Ge1 Mo1 Si3 W1 (Cmcm, No. 63) was studied in r²SCAN+D3(BJ)+SOC, where its V/N equals 14 Å³ per atom.
Sr4ZnIn (P4/mmm) was studied in SevenNet-0 (machine-learned potential), where its V/N equals 40 Å³ per atom.